Computed values

compound, method, computed least direct gap [eV]
stannite CuZn2GaS4, HSE06, 2.69